| formula | system | theory | remark | BE(Ru 3d5/2) relative to the Fermi edge with single-line experimental calibration [eV] | Ru 3d5/2 chemical shift referenced to the substrate's own Ru 3d5/2 line [eV] | initial-state part of BE(Ru 3d5/2) − BE(substrate Ru 3d5/2) [eV] | final-state (screening) contribution to the Ru 3d5/2 binding energy shift from the substrate line [eV] |
|---|---|---|---|---|---|---|---|
| Ru(0001), with a quarter layer of O in hcp hollows (2×2) | surface Ru atom (bonded to O and 9 Ru, and to N of the adsorbate; 0.9 Å below the adsorbate-free surface's top heavy atom; one of 2 alike) beside intact adsorbed Hf(NEtMe)4, coverage 0.57 per nm² | r²SCAN ΔSCF on r²SCAN+rVV10 geometries | its lab check passed, but had no case like this | 280.13 | 0.14 | 0.14 | 0.00 |